First-principles data

Compound & Symmetry & System & Method & Remark & Result \\
\hline
orthorhombic carbon dioxide & Pbcn, No. 60 & 2 GPa & DD-RSH-CAM & - & theoretical smallest direct gap 12.17 eV \\
AsSe2 & R-3m & - & HSE06+D3(BJ) & - & atomic volume 21.5 Å³/atom \\
trigonal HfV$_3$Mg$_2$C$_2$ & P3m1, No. 156 & - & DFT (LDA) & doubtful: the average over energy may be far from the value at the Fermi level itself, and can even change the other way & DOS near E$_F$ (about ±0.2 eV) 0.754 states/eV per atom \\
monoclinic C$_{20}$H$_8$N$_2$S$_4$ & P2$_1$/c, No. 14 & 1 GPa & HSE06+D3 & - & theoretical smallest direct gap 2.623 eV \\